DFT results

When the reaction O-Zr(NMe2)3* + H → O-Zr(NMe2)2(NMeCH2)* + H2 (hydrogen abstraction by a radical; following O-H* + Zr(NMe2)4 → O-Zr(NMe2)3* + HNMe2; the grafted Zr is bonded to one O and one OH of the surface) on hydroxylated α-cristobalite SiO2(101) with 4.9 single silanols per nm² (1.63 nm² simulation cell) is calculated with r2SCAN+rVV10 (remark: not checked against measurements; no saddle was found), the activation energy from the start of the reaction path is 0.00 eV and the Ea,overall incl. desorption (largest energy increase from any state to a later one) is 0.10 eV.
We ran r2SCAN+rVV10 on a full inhibitor layer of tris(dimethylamino)(methyl)silane (bound by SiMe(NMe2)3 → SiC5H15N2* + C2H6N*) on clean Mo(110) surface (grafting density 1.3 molecules/nm², 1.54 nm² simulation cell) and found that its maximum pinhole diameter after loss of the most weakly bound molecule is 7.1 Å, its van der Waals surface coverage is 0.91, its diameter of the largest opening between the molecules is 1.2 Å and its mean vertical distance from the surface to the molecules' topmost atoms is 4.7 Å.
We ran PBEsol ΔSCF on r2SCAN+rVV10 geometries on an O atom (bonded to H and C, and to Al of the surface) of intact adsorbed tBuOH on a-Al2O3 with OH coverage of 7.2 nm⁻² (adsorption density 0.90 nm⁻²) (remark: one small patch, and a learned potential made the glass; the surface is metastable, as it has a lower form) and found that its O 1s core-electron binding energy (CEBE) from the adsorbate-free substrate's vacuum level on a scale anchored to one measured line is 539.24 eV and its O 1s core-level shift with respect to the substrate line is 3.20 eV.
When the gas-phase dissociative electron attachment e⁻ + AsH2(vinyl) → AsH(vinyl)⁻ + H is calculated with r2SCAN-D4//ωB97X-D3(BJ) (remark: not checked against measurements), the reaction threshold energy from thermochemistry at 0 K is 1.59 eV.
We ran r2SCAN+rVV10//rev-vdW-DF2 on the surface step Mo(CO)(ads) → Mo(ads) + CO(ads) on Mo5Si3(110) with Si termination (remark: this method puts whole depositions too far uphill) and found that its reaction energy E_rxn, non-interacting separate adsorbates is 0.87 eV.
We ran scalar-relativistic CCSD(T) on the yttrium–mercury neutral-atom pair in isolation (lowest-lying state found, unrestricted orbitals) (remark: unlike r2SCAN's) and found that its number of spin-up minus spin-down electrons with the atoms 0.4 Å apart is 1 and its number of spin-up minus spin-down electrons with the atoms 2.4 Å apart is 1.
We ran GGA-PBEsol on non-centrosymmetric orthorhombic ZrO2 (Pca2_1) with a cation-site Al fraction of 12.5%, a compensating O-site vacancy fraction of 3.12% and the dopants filling neighbouring cation sheets one at a time perpendicular to the a direction (zero stress, Zr28Al4O62 supercell, single domain, axis 1 ∥ long axis, axis 3 ∥ P (fluorite reference)) (remark: not checked against measurements; the polar phase is strongly distorted) and found that its d33 is -4.9 pm/V, its d31 is 10.0 pm/V, its d32 is -12.8 pm/V, its d15 is 0.1 pm/V, its d24 is 19.9 pm/V and its d33,f of a substrate-clamped film along the c axis is -5.65 pm/V.
We ran r2SCAN+rVV10 on the reaction Si-O + H2O → Si-OH + H-O of one molecule with one Si-O bond in porous OSG (SiCOH) with CH3/Si = 2/3 (Si27C18O45H54 cell) (for one 1.61 Å Si–O bond chosen for its low-energy transition state, attacked Si coordinated by 4 O, leaving O by 2 Si, Si–O–Si angle 148°) (remark: not checked against measurements; the glass is a bond-switching model) and found that its relative energy ΔE of the reactant complex (free gas + empty glass = 0) is -0.39 eV.
When N in place of one Ni atom 0.7 Å below the Si-terminated NiSi2(111) surface (N relaxes off the site) is calculated with rev-vdW-DF2 (remark: this method missed its lab check on pure metals; reference state: a whole plane shifted sideways, so it may depend on the slab's size), the energy change on moving the impurity to this site from an equivalent site 3.8 Å below the surface is -0.37 eV.
We ran ωB97M-V/SMD//B3LYP-D4 on the rupture of the Si–N linkage of Si(NH2)2F–NHSiH3 (a molecular model of silicon nitride) by H3PO4 and H3O⁺ acting together in water (1 M pre-complexed etchant, +3 explicit H2O, associative route) (remark: this method missed its lab check) and found that its Eel(INT3, adduct) − Eel(separated reactants) is -169.1 kJ mol⁻¹, its ΔE_elec(separated reactants → TS4, H transfer) is -161.0 kJ mol⁻¹, its electronic energy change from the separate reactants to the fourth intermediate (adduct) is -199.7 kJ mol⁻¹, its electronic energy of the fifth transition state relative to the separated reactants (H transfer) is -198.8 kJ/mol, its relative electronic energy of adduct IM5 (separated reactants as zero) is -227.9 kJ mol⁻¹ and its electronic energy of the sixth transition state relative to the separated reactants (Si-N breaks) is -170.7 kJ/mol.
We ran DFT-LDA on Lu-doped wurtzite GaN with Lu on 16.7% of cation sites (single-domain (0001) epitaxial film, -1% biaxial strain, alloy modeled by one Ga40Lu8N48 SQS) (remark: not checked against measurements) and found that its elastic constant C11 is 316 GPa, its elastic constant C12 is 150 GPa, its elastic constant C13 is 124 GPa, its elastic constant C33 is 319 GPa and its elastic constant C44 is 76 GPa.
We ran harmonic transition-state theory on RPBE//rev-vdW-DF2 on the reaction SiF3I* → SiF2I* + F* on Si-terminated tetragonal MoSi2(112) (remark: only an estimate, as no saddle converged; the reactant is unbound in this method, so this means little) and found that its lg(k_fwd/s⁻¹) at 200 °C is 2.0, its lg(k_fwd/s⁻¹) at 300 °C is 3.7 and its lg(k_fwd/s⁻¹) at 400 °C is 5.0.
When a T-phase (P42/nmc) Hf0.5Zr0.5O2 (101) film with 8 layers of metal ions and vacuum on both sides (indices in the a, b, c = 3.6, 3.6, 5.2 Å setting, Hf/Zr alternating plane by plane, after adsorption of 4 H2O per side per 45 Å² cell) is calculated with r2SCAN+rVV10 (remark: not checked against measurements; sensitive to the arrangement of H), the abs(E_vac(top face) − E_vac(bottom face)) is 0.02 eV and the IP − IP_bare (each from the bulk valence band edge and averaged over both faces) is -1.82 eV.
We ran LAK ΔSCF on r2SCAN geometries on an In atom (with a share of the trapped electrons; neighbours O at 2.15, 2.20, 2.20 and 2.24 Å; nearest metal Zn at 2.83 Å; 1.75 Å from the defect) at an O vacancy (charge 0; the missing O was bonded to 1 In and 2 Zn; nearest metals Zn at 1.4 Å, In at 1.7 Å, Zn at 1.8 Å, In at 3.2 Å and Zn at 3.5 Å) in melt-quenched amorphous InGaZnO4 (quench rate 270 K/ps) (remark: not checked against measurements; a learned potential made the glass; the structure isn't a minimum in HSE06) and found that its core-electron binding energy shift ΔCEBE of In 3d from the In mean in the defect-free film is 0.11 eV.
We ran HSE06 on r2SCAN+rVV10 geometries on anatase TiO2:Al,Ta (1 Al and 1 Ta at Ti sites, 16-formula-unit cell) (Pmm2 symmetry, lowest in energy of the configurations tested, relaxed at zero stress) (remark: not checked against measurements) and found that its calculated electronic band gap is 3.73 eV.
When the gas-phase ion-pair dissociation e⁻ + SrH2 → SrH⁺ + H⁻ + e⁻ is calculated with r2SCAN-D4//ωB97X-D3(BJ) (remark: not checked against measurements), the reaction threshold energy from thermochemistry at 0 K is 6.90 eV.
When antipolar HfO2 (orthorhombic, Pbca, No. 61) with cation-site occupancies of 3.12% Y and 3.12% Sc and a compensating O-site vacancy fraction of 1.56% (fully relaxed, single Hf30YScO63 SQS) is calculated with HSE06 on r2SCAN+rVV10 geometries (remark: not checked against measurements), the energy of the highest filled state with respect to the polar Pca2_1 phase's, with the anions as the alignment reference is -0.12 eV and the ΔEC relative to the polar Pca21 phase (aligned at the anions) is -0.04 eV.
We ran r2SCAN+rVV10 on monoclinic HfO2(-111) bearing 2.3 terminal and 2.3 bridging OH groups per nm², after uptake of 0.8 HCl per nm² (in-plane supercell area: 1.31 nm2) (remark: from a provisional projection) and found that its pre-modification mean ICOHP of the back bonds to O that survive, at surface Hf that becomes bonded to 1 added Cl is -4.87 eV and its mean ICOHP of remaining hafnium–oxygen back bonds after the modification at surface Hf attached to 1 added Cl is -4.21 eV.
When the gas-phase reaction SiH2(NHtBu)2 → SiH2(NHtBu) + NHtBu is calculated with a collision-limit estimate on CCSD(T)//PBE0-D3(BJ) (remark: not checked against measurements), the log10 of an upper bound on the high-pressure rate constant in s⁻¹ at 200 °C is -25.4, the log10 of an upper bound on the high-pressure rate constant in s⁻¹ at 300 °C is -17.3 and the log10 of an upper bound on the high-pressure rate constant in s⁻¹ at 400 °C is -11.6.
We ran r2SCAN meta-GGA on an O atom (bonded to 4 Zn; 2.83 Å from the defect) at an O vacancy holding two H (charge 0; as two H on metals; the missing O was bonded to 2 Ga and 1 Zn; nearest metals Zn at 1.9 Å, Ga at 1.9 Å, Ga at 2.1 Å, Ga at 3.0 Å and Ga at 3.1 Å) in a-InGaZnO (In:Ga:Zn = 1:1:4) (remark: such values missed their lab check; a learned potential made the glass; includes a lasting rearrangement of the glass; the sign means little, as η is near 1) and found that its ¹⁷O NMR quadrupolar coupling parameter C_Q is -1.22 MHz and its electric field gradient asymmetry parameter is 0.95.
We ran HSE06 hybrid DFT on L12 TaIr3 (structure optimized with r2SCAN) and found that its mean Fermi velocity vF is 9.27 ×10⁵ m/s.
We ran scalar-relativistic ωB97M-V on the selenium–mercury neutral-atom pair in isolation (vs. Ecm, classical scattering on the repulsive part of V(r), lowest state found) (remark: not checked against measurements) and found that its elastic momentum-transfer cross section Qm at 100 eV is 4.94 Å², its elastic momentum-transfer cross section Qm at 300 eV is 3.24 Å², its elastic momentum-transfer cross section Qm at 1000 eV is 1.86 Å² and its elastic momentum-transfer cross section Qm at 3000 eV is 1.02 Å².
We ran RPBE//r2SCAN+rVV10 on the reaction AlMe3 → AlMe2* + Me* (dissociative adsorption) on Cu(111) clean surface (0.88 nm² simulation cell) (remark: r2SCAN+rVV10 missed its lab check on barriers) and found that its Ea (relative to the adsorbed state) is 0.17 eV, its relative energy of the transition state (zero = separated reactants) is 0.54 eV, its ΔE‡_rev is 0.13 eV and its overall barrier height, largest energy difference between any state and a later, higher one is 0.54 eV.
We ran r2SCAN meta-GGA on interstitial Ir in zinc-blende GaAs (space group F-43m) (net spin 2 μB at charge +1 and 1 μB at charge 0, in a metastable form at charge +1) (remark: the spin is unsure; from an extrapolated curve; such values missed their lab check) and found that its energy released on relaxing charge state +1 from the equilibrium geometry of charge state 0 to its own is 0.26 eV and its HR factor, q = +1, starting at the q = 0 geometry is 28.